compound & system & theory & remark & result \\
\hline
low-cristobalite SiO2(101) carrying 4.9 surface-bound NH2 species per nm² & tetrakis(ethylmethylamido)hafnium adsorbed, 1.63 nm² cell & rev-vdW-DF2//r2SCAN+rVV10 & not checked against measurements; the slab has a lower form; the surface is metastable, as it has a lower form & molecular adsorption energy (negative if bound) -0.71 eV \\
bare W(110) & reaction [C5H7O2]* + Hf(MeCp)2Me2 → Me* + [C5H7O2]Hf(MeCp)2Me* (Hf(MeCp)2Me2 = dimethylbis(methylcyclopentadienyl)hafnium) at a full inhibitor layer of acetylacetone (enol) (bound by Hacac → C5H7O2* + ½ H2; 2.7 per nm²), 1.48 nm² cell, gas at 10 Pa & transition-state theory on rev-vdW-DF2//r2SCAN+rVV10 & not checked against measurements; a higher saddle may lie on the way; an unconfirmed saddle; with estimated vibrations & log10 of the rate constant of the reaction from the adsorbed state in s⁻¹ (250 °C) -10.1 \\
clean Ru(0001) surface & bis(diethylamino)silane adsorbed on a full inhibitor layer of butanethiol (bound by BuSH → C4H9S* + ½ H2; 5.7 per nm²), 1.57 nm² cell & transition-state theory on optB88-vdW//r2SCAN+rVV10 & not checked against measurements; with estimated vibrations & log10 of the rate constant of molecular desorption in s⁻¹ (150 °C) 10.5; log10 of the rate constant of molecular desorption in s⁻¹ (250 °C) 12.2 \\
clean TiN(100) & bis(ethylcyclopentadienyl)ruthenium adsorbed on a full inhibitor layer of octylphosphonic acid (bound by OctPO3H2 → PC8H18O3* + ½ H2; 5.0 per nm²), less one molecule per cell,, 1.78 nm² cell, gas at 10 Pa & transition-state theory on optB88-vdW//r2SCAN+rVV10 & not checked against measurements; its electronic state is in doubt; with estimated vibrations & log10 of the equilibrium fractional coverage by the intact molecule, ignoring reactions (250 °C) -8.0 \\
amorphous HfO2 with 6.7 OH per nm² & tetrakis(dimethylamido)hafnium adsorbed on a full inhibitor layer of (3-aminopropyl)triethoxysilane (bound by APTES + H* → SiC7H18NO2* + C2H6O; 1.7 per nm²), less one molecule per cell,, 1.19 nm² cell, gas at 10 Pa & transition-state theory on r2SCAN+rVV10 & not checked against measurements; one patch of a glass that a learned potential made; the reference layer relaxed to a lower form; with estimated vibrations & log10 of the equilibrium fractional coverage by the intact molecule, ignoring reactions (250 °C) -4.4 \\
clean Cu(111) surface & reaction Ru(chd)(CO)3 → Ru(CO)3* + chd* (Ru(chd)(CO)3 = tricarbonyl(1,3-cyclohexadiene)ruthenium) at a full inhibitor layer of acetylacetone (enol) (bound by Hacac → C5H7O2* + ½ H2; 2.7 per nm²), less one molecule per cell,, 1.48 nm² cell, gas at 10 Pa & transition-state theory on r2SCAN+rVV10 & not checked against measurements; a by-product's leaving isn't counted; a higher saddle may lie on the way; the inhibitors move aside, over an unknown barrier; the product can fall back, so it assumes a further step that takes 1 s; with estimated vibrations & log10 of the net rate per site in s⁻¹, ignoring competing reactions (150 °C) -1.7; log10 of the net rate per site in s⁻¹, ignoring competing reactions (250 °C) -1.8; log10 of the net rate per site in s⁻¹, ignoring competing reactions (350 °C) -3.4 \\
clean Co(0001) surface & reaction Ru(EtCp)2 → C14H17Ru* + H* (by C-H scission; Ru(EtCp)2 = bis(ethylcyclopentadienyl)ruthenium) at a full inhibitor layer of butylphosphonic acid (bound by BuPO3H2 → PC4H10O3* + ½ H2; 5.4 per nm²), 1.47 nm² cell & r2SCAN+rVV10 & not checked against measurements; a structure isn't fully relaxed; a surface atom is drawn up, over an unknown barrier; from a constrained structure, not a true saddle; the inhibitors move aside, over an unknown barrier & transition-state energy (relative to the separated reactants) 4.51 eV; activation barrier (from the adsorbed state) 4.99 eV; shift of the transition-state energy by the inhibitor (inhibited less uninhibited surface, each at its best site) 5.12 eV \\